transition-state theory on rev-vdW-DF2//r2SCAN+rVV10 predicts that the reaction SiH2(NEt2)2 → SiH(NEt2)2* + H* (SiH2(NEt2)2 = bis(diethylamino)silane) at a full inhibitor layer of butanethiol (bound by BuSH → C4H9* + S* + ½ H2; 2.7 per nm²) on bare W(110) (1.48 nm² cell, gas at 10 Pa) (remark: not checked against measurements; assumes that the H is carried off; from a constrained structure, not a true saddle; the inhibitors move aside, over an unknown barrier; the top may be a constrained point on the way into the layer; with estimated vibrations) has a base-10 logarithm of the per-site net rate in s⁻¹ at 150 °C, assuming no competing reactions of -9.2, a base-10 logarithm of the per-site net rate in s⁻¹ at 250 °C, assuming no competing reactions of -8.0 and a base-10 logarithm of the per-site net rate in s⁻¹ at 350 °C, assuming no competing reactions of -7.1.
RPBE//PBE0-D3(BJ) gives the gas-phase reaction cod → cyclo[CH2CH2CHCHCH2CHCHCH] + H (cod: 1,5-cyclooctadiene) (remark: not checked against measurements) an enthalpy of reaction at 298 K of 320.0 kJ/mol.
DFT (PBEsol) gives the band of the O-H stretch of weakly hydrogen-bonded OH bonded to Si (one mode per cell) at the reacting site before the step O-H* + SiH3(NiPr2) → O-SiH3* + HNiPr2 on α-cristobalite SiO2(101) with 4.9 single silanols per nm² (1.6 nm² cell) (remark: not checked against measurements; rough, from few k-points) an infrared band strength per cell, summed over the two in-plane axes of 540 km/mol.
rev-vdW-DF2 with spin-orbit coupling predicts that a 4-layer stack of WSe2 in AbA BcB AbA BaB stacking (sites lettered from the bottom, anions in capitals) (remark: not checked against measurements) has a CBM weight on layer 1 from the bottom of 16 %, a CBM weight on layer 2 from the bottom of 30 %, a CBM weight on layer 3 from the bottom of 43 % and a CBM weight on layer 4 from the bottom of 11 %.
r2SCAN+rVV10 predicts that the clean Pd(110) surface after uptake of 14.0 Cl atoms/nm² (cell area 0.86 nm²) (remark: a rebuilt layer, which a real surface needn't reach; its electronic state is in doubt; r2SCAN+rVV10's magnetism here may be an artefact; this method missed its lab check on level shifts) has an electronic work function of 6.23 eV and a ΔΦ relative to the unmodified surface of 1.48 eV.
PBEsol ΔSCF on r2SCAN+rVV10 geometries gives a surface Si atom (bonded to 3 N, and to I of the adsorbate; 1.5 Å below the adsorbate-free surface's top heavy atom) beside reacted HfI4 (split into HfI3 (on N) and I (on Si)) on amorphous Si₃N₄ with areal densities of 4.3 × 10¹⁴ NH₂/cm² and 4.3 × 10¹⁴ NH/cm² (adsorbate coverage of 0.86 per nm²) (remark: its lab check passed, but had no case like this; one small patch, and a learned potential made the glass; the surface is metastable, as it has a lower form; other products may be lower) a binding energy E_b of the silicon 2p3/2 level with respect to the vacuum level of the surface without adsorbates (calibrated to one measured line) of 105.63 eV and an E_B(Si 2p3/2) − E_B(substrate Si 2p3/2) of 0.52 eV.
DFT (r2SCAN) predicts that the 180° ferroelectric domain wall parallel to (010) in the polar orthorhombic (Pca2_1) phase of HfO₂ (tetragonal distortion pattern preserved, polar layers offset by half a unit cell, strain perpendicular to the polar axis of 0% along a and +3% along b) (remark: not checked against measurements) has a wall energy of 318.3 mJ/m², a domain-wall migration barrier for a one-step shift of the whole wall, with O staying in its cation tetrahedron of 24.5 mJ/m² and a ΔP across the wall (O staying in its cation tetrahedron) of 95.7 μC/cm².
r2SCAN+rVV10 gives a free-standing (001) slab of antipolar orthorhombic (Pbca) Hf₀.₅Zr₀.₅O₂ with 6 cation layers (clean film at a biaxial strain of -3%, Hf planes alternating with Zr planes, indexed to a 10.0 × 5.2 × 5.1 Å bulk cell) (remark: not checked against measurements) an average bond length in cation layer 1 from the surface (averaged over both surfaces) of 2.055 Å, an average bond length in cation layer 2 from the surface (averaged over both surfaces) of 2.115 Å and an average bond length in cation layer 3 from the surface (averaged over both surfaces) of 2.115 Å.
r2SCAN ΔSCF predicts that a Ga atom (neighbours O at 1.81, 1.93, 1.97, 1.98 and 2.00 Å; nearest metal Zn at 3.09 Å; 3.71 Å from the defect) at interstitial H (charge +1; as a hydroxyl; nearest metals Zn at 2.4 Å, Zn at 2.5 Å, In at 2.7 Å, Ga at 2.7 Å and Zn at 2.8 Å) in amorphous InGaZnO4 (cooled at 3 K/ps) (remark: not checked against measurements; a learned potential made the glass; includes a lasting rearrangement of the glass; without the cell's charged background, about 0.2 eV higher per unit of positive charge) has a Ga 2p core-level shift (CLS) from the mean Ga binding energy in the pristine film of -0.57 eV.
BEEF-vdW on rescaled rev-vdW-DF2 geometries predicts that F at a subsurface interstitial site of the Al/Ni-terminated NiAl(110) surface (1.4 F atoms/nm², lowest-energy site within 2.15 Å below the surface) (remark: the same calculation in rev-vdW-DF2 missed its lab check on pure metals; reference state: has an imaginary mode, so a lower structure may lie near) has an E − E(F on surface) of 3.40 eV.
scalar-relativistic PBE0 gives the Li + Y system (two neutral atoms in free space) (state: lowest found, energy reference: free atoms) (remark: not checked against measurements) a pair interaction energy at an interatomic distance of 0.8 Å of 72.80 eV, a pair interaction energy at an interatomic distance of 0.9 Å of 48.73 eV, a pair interaction energy at an interatomic distance of 1 Å of 32.69 eV, a pair interaction energy at an interatomic distance of 1.1 Å of 21.88 eV, a pair interaction energy at an interatomic distance of 1.2 Å of 14.66 eV and a pair interaction energy at an interatomic distance of 1.3 Å of 9.889 eV.
DD-RSH-CAM gives Ti_In in cubic ordered In₀.₇₅Al₀.₂₅As (P-43m, #215) (ordered alloy) (remark: unreliable, as a larger cell changes the relaxation energy greatly; this method missed its lab check on levels) a relaxation energy for electron capture in charge state +1 of 0.17 eV and an average vibrational quantum for electron capture by a centre of charge +1 of 29 meV.